Q: What does RPBE give for Cr at the Σ13 symmetric tilt grain boundary of bcc Mo with boundary plane (510) and tilt axis [001] (areal solute density 1/0.76 nm⁻²) (remark: the same calculation in r2SCAN missed its lab check)?
A: The segregation energy from a substitutional site in bulk Mo (negative if bound) (most stable site) is -0.43 eV.